DFT results

Co2YLaO6 [R32, rhombohedral] / PBE (remark: doubtful: it includes the strain energy of another functional's geometry) / energy of mixing from LaCoO3 and YCoO3 in the R-3c structure: 12.99 meV/atom